r²SCAN on PBEsol geometries predicts that substitutional Pd on the Nb site at the 1/2⟨111⟩ edge dislocation in cubic Nb (Im-3m) (b = 1/2⟨111⟩, line direction ⟨112⟩, slip plane (110), defect spacing of 8.0 Å along the line) (remark: this method missed its lab check in other metals) has a binding energy to the dislocation (positive if they attract) of 0.17 eV. r2SCAN meta-GGA predicts that palladium interstitial at the 30° Shockley partial in cubic Si (Fd-3m) (Burgers vector 1/6⟨112⟩, line along ⟨110⟩, glide plane (111), core structure: glide set, with its core atoms paired along the line, one defect per 15.4 Å of line) (remark: this method missed its lab check) has a binding energy to the dislocation (positive if they attract, Fermi level 0.14 eV above the valence band) of 0.78 eV and a binding energy to the dislocation (positive if they attract, Fermi level 0.73 eV above the valence band) of 0.78 eV. r2SCAN meta-GGA predicts that Cd on Ga's site at the Ga core of the 90° Shockley partial in GaAs (F-43m) (Burgers vector 1/6⟨112⟩, line along ⟨110⟩, glide plane (111), core structure: glide set, with the double-period reconstruction, one defect per 16.0 Å of line) (remark: this method missed its lab check in Si; includes the potential of a charged line, which depends on the cell) has a binding energy to the dislocation (positive if they attract, Fermi level 0.21 eV above the valence band) of 0.87 eV and a binding energy to the dislocation (positive if they attract, Fermi level 0.82 eV above the valence band) of 0.23 eV. r2SCAN meta-GGA gives Be on Ga's site at the threading edge (a-type) dislocation in GaN (P63mc) (Burgers vector 1/3⟨11-20⟩, line along [0001], glide plane (1-100), core structure: 8 ring, one defect per 10.4 Å of line) (remark: this method missed its lab check in Si) a binding energy to the dislocation (positive if they attract, Fermi level 0.5 eV above the valence band) of 2.07 eV and a binding energy to the dislocation (positive if they attract, Fermi level 2.03 eV above the valence band) of 1.75 eV. dielectric-dependent r²SCAN hybrid on r²SCAN geometries gives Cu on Si's site at the Si core of the basal 90° Shockley partial in SiC (P63mc) (4H polytype, Burgers vector 1/3⟨1-100⟩, line along ⟨11-20⟩, glide plane (0001), core structure: glide set, with the single-period reconstruction, one defect per 12.3 Å of line) (remark: the same calculation in r2SCAN missed its lab check in Si) a binding energy to the dislocation (positive if they attract, charge -1) of 2.86 eV. r2SCAN meta-GGA gives Hg substituting for Zn at a mixed (a+c) threading dislocation in hexagonal ZnO (P6$_{3}$mc) (1/3⟨11-23⟩(1-100) slip system, dislocation line along [0001], lowest-energy core configuration found, 1 defect per 10.4 Å of dislocation length) (remark: this method missed its lab check in Si; may not be converged with the cell's size) a binding energy to the dislocation (positive if they attract, Fermi level 0.11 eV above the valence band) of 0.82 eV and a binding energy to the dislocation (positive if they attract, Fermi level 1.19 eV above the valence band) of 0.82 eV. dielectric-dependent r²SCAN hybrid on r²SCAN geometries predicts that C_Sb at the Sb core of the 30° Shockley partial dislocation in cubic GaSb (F-43m) (Burgers vector 1/6⟨112⟩, line along ⟨110⟩, glide plane (111), core structure: glide set, with its core atoms paired along the line, one defect per 17.3 Å of line) (remark: the same calculation in r2SCAN missed its lab check in Si; includes the potential of a charged line, which depends on the cell; an electronic state is unsure) has a binding energy to the dislocation (positive if they attract, charge -1) of 0.64 eV. r2SCAN meta-GGA gives O on P's site at the Ga core of the 30° Shockley partial in GaP (F-43m) (Burgers vector 1/6⟨112⟩, line along ⟨110⟩, glide plane (111), core structure: glide set, with its core atoms paired along the line, one defect per 15.4 Å of line) (remark: this method missed its lab check in Si) a binding energy to the dislocation (positive if they attract, charge 0) of 0.72 eV. r2SCAN meta-GGA predicts that Mg on Al's site at the Al core of the 30° Shockley partial in AlSb (F-43m) (Burgers vector 1/6⟨112⟩, line along ⟨110⟩, glide plane (111), core structure: glide set, with its core atoms paired along the line, one defect per 17.5 Å of line) (remark: this method missed its lab check in Si; includes the potential of a charged line, which depends on the cell) has a binding energy to the dislocation (positive if they attract, Fermi level 0.14 eV above the valence band) of 0.81 eV and a binding energy to the dislocation (positive if they attract, Fermi level 1 eV above the valence band) of 0.14 eV. dielectric-dependent r²SCAN hybrid on r²SCAN geometries predicts that substitutional Ni on the B site at a perfect screw dislocation in cubic BN (F-43m) (Burgers vector 1/2⟨110⟩, line along ⟨110⟩, lowest-energy core found, one defect per 10.2 Å of dislocation line) (remark: the same calculation in r2SCAN missed its lab check in Si) has a binding energy to the dislocation (positive if they attract, charge -1) of 2.08 eV. r2SCAN meta-GGA predicts that N substituting for As at the B core of a 90° Shockley partial in cubic BAs (F-43m) (Burgers vector 1/6⟨112⟩, line along ⟨110⟩, glide plane (111), core structure: glide set, with the double-period reconstruction, one defect per 13.5 Å of line) (remark: this method missed its lab check in Si) has a binding energy to the dislocation (positive if they attract, Fermi level 0.11 eV above the valence band) of 0.99 eV and a binding energy to the dislocation (positive if they attract, Fermi level 0.54 eV above the valence band) of 0.99 eV. RPBE on PBEsol geometries predicts that substitutional Sc on the Ta site at the 1/2⟨111⟩ screw dislocation in cubic Ta (Im-3m) (b = 1/2⟨111⟩, line direction ⟨111⟩, defect spacing of 8.5 Å along the line) (remark: the same calculation in r2SCAN missed its lab check) has a binding energy to the dislocation (positive if they attract) of 0.23 eV. r2SCAN meta-GGA gives Zn interstitial at the Al-core 30° Shockley partial dislocation in cubic AlAs (F-43m) (Burgers vector 1/6⟨112⟩, line along ⟨110⟩, glide plane (111), core structure: glide set, with its core atoms paired along the line, one defect per 16.1 Å of line) (remark: this method missed its lab check in Si; includes the potential of a charged line, which depends on the cell) a binding energy to the dislocation (positive if they attract, charge +2) of 1.12 eV and a binding energy to the dislocation (positive if they attract, charge +1) of 1.15 eV. r2SCAN meta-GGA gives undissociated screw dislocation with interstitial H at its core, in cubic ZnTe (F-43m) (Burgers vector 1/2⟨110⟩, line along ⟨110⟩, lowest-energy core found, one defect per 17.3 Å of dislocation line) (remark: this method missed its lab check in Si) a binding energy to the dislocation (positive if they attract, Fermi level at mid-gap, charge -1 at the core and +1 in the bulk) of 1.69 eV, a binding energy to the dislocation (positive if they attract, charge +1) of 0.91 eV, a binding energy to the dislocation (positive if they attract, charge 0) of 1.63 eV and a binding energy to the dislocation (positive if they attract, charge -1) of 1.54 eV. RPBE on PBEsol geometries gives aluminum replacing platinum at the 60-degree (1/2)⟨110⟩ dislocation in cubic Pt (Fm-3m) (b = 1/2⟨110⟩, line direction ⟨110⟩, slip plane (111), defect spacing of 8.3 Å along the line) (remark: the same calculation in r2SCAN missed its lab check in other metals; only the best place tried, as it's hardly bound or is repelled) a binding energy to the dislocation (positive if they attract) of 0.02 eV.